Calculated properties

Formula  System  Method  Average AIM (Bader) charge of Be [e]  Average AIM (Bader) charge of Zr [e]  Average AIM (Bader) charge of O [e]
polar orthorhombic (Pca21) ZrO2 with Be on 3.12% of the cation sites and compensating vacancies on 1.56% of the O sites  clamped to the polar phase's (111) plane at -2% biaxial strain, in its own lowest orientation, one quasi-random Zr31BeO63 cell  r²SCAN+rVV10  1.76  2.68  -1.35